PtNi₃Zr₂Si₄ (space group No. 115) by r2SCAN meta-GGA => average interband contribution to Im(ε) in the 800–2500 nm range 25